Simulation summary

| Compound | Symmetry | System | Functional | Remark | Magnetization M [Bohr magnetons per atom] | experimental value |
|---|---|---|---|---|---|---|
| CuC4N6 | P4_2/mnm | on the lattice of MnC4N6 | DD-RSH-CAM | - | 0.09 | - |
| C18H19Br2FeN6O3S2 | Cc | - | RS-DDH | - | 0.10 | - |
| BaCrS2 | P4/nmm | +3% biaxial strain in the (001) plane, other dimensions held | TM | - | 1.00 | - |
| TiCoGe | P-62m | - | r2SCAN | doubtful: it relaxed to a cell whose proportions differ from the given one's by over 8% | 0.52 | - |
| MnIr2Ga | Fm-3m | - | PBEsol+SOC | - | 1.00 | - |
| Mg5CoS6 | C2/m | - | LDA | - | 0.25 | - |
| Ni2Cu4Al | R3m | -2.4% biaxial strain in the (0001) plane, other dimensions held | HSE06 | - | 0.16 | - |
| Fe3CoMn2 | C2/m | +1.6% biaxial strain in the (001) plane | r2SCAN | - | 2.58 | - |
| CoFe | Pmma | - | PBEsol+SOC | not the ground state | 0.49 | CoFe (phase not stated): saturation moment per atom = 2.4 μB (293 K) |
| Pb2FeNbO6 | Fm-3m | +2.4% uniaxial strain along [110] | TPSS | not the ground state | 0.50 | - |
| Hf3RuCo2 | P-3m1 | - | TASK | - | 0.31 | - |
| ZrMnGe | I4/mmm | - | PBEsol+SOC | - | 0.58 | - |
| WFeCo4Al2 | R-3m | - | PBEsol | - | 0.93 | - |
| VMo2TaSe8 | P3m1 | -0.75% uniaxial strain along [11-20] | rev-vdW-DF2 | - | 0.07 | - |
| Ni3Ag | Pm-3m | - | SCAN | - | 0.48 | - |
| post-perovskite iron(III) oxide | - | +2.4% biaxial strain in the (010) plane, other dimensions held | PBEsol | - | 1.20 | unstrained Fe2O3 (phase not stated): saturation moment per atom = 0.48 μB (saturation moment at 0 K, printed per Fe atom, ferromagnetic form) |